alpha-Al2O3 in R-3c, Pt on Al's site, charge +1 by r²SCAN (remark: such values missed their lab check, which had only other elements) -> Al 2p binding energy shift relative to defect-free bulk in the initial-state approximation (single atom 2.7 Å from the defect centre) 0.82 eV, Al 2p ΔBE (initial state, defective minus perfect crystal, 3-atom average at 2.9 Å from the defect center) 0.47 eV, Al 2p ΔBE (initial state, defective minus perfect crystal, 2-atom average at 3.3 Å from the defect center) 0.30 eV